Within DFT-HSE06, Hf on Ga's site in zinc-blende GaP in F-43m (charge 0, spin 1/2, about D2 symmetry, nucleus: P with 4 Ga at 2.35 to 2.36 Å, 5.99 Å from the atom with the most spin, mean of 4 alike) (remark: the isotropic part lacks core polarization) is found to have a ³¹P principal hyperfine coupling constant (smallest in magnitude) of 13.3 MHz, an intermediate-magnitude principal value of the ³¹P hyperfine tensor of 13.7 MHz and a ³¹P HFC A_zz (principal value of largest magnitude) of 18.0 MHz.
Within DFT-HSE06, V_In-Hᵢ in zinc-blende indium(III) phosphide in F4̄3m (charge -1, spin 1/2, about Cs symmetry, nucleus: P with 3 In at 2.51 to 2.53 Å, 4.04 Å from the atom with the most spin, mean of 2 alike) (remark: the isotropic part lacks core polarization) is found to have a ³¹P principal hyperfine coupling constant (smallest in magnitude) of 50.2 MHz, an intermediate-magnitude principal value of the ³¹P hyperfine tensor of 50.7 MHz and a ³¹P HFC A_zz (principal value of largest magnitude) of 69.8 MHz.